DFT results

α-cristobalite SiO2(101) surface with a single-silanol density of 4.9 nm⁻², reaction O-H* + Mo(NMe2)4 → O-Mo(NMe2)3* + HNMe2 (first ligand exchange), 1.63 nm² surface cell | RPBE//r²SCAN+rVV10 (remark: not checked against measurements; a structure isn't fully relaxed) | net reaction energy including product desorption, from separated reactants to separated products: 0.35 eV
non-crystalline In–Ga–Zn oxide with [In]:[Ga]:[Zn] = 1:3:2, O atom (bonded to 1 In and 2 Zn at 1.87 to 2.09 Å), non-defective cell, melt-quench realization 5 | HSE06 on r²SCAN geometries (remark: such values missed their lab check; a learned potential made the glass) | ¹⁷O quadrupole coupling C_Q (eQV_zz/h): 4.69 MHz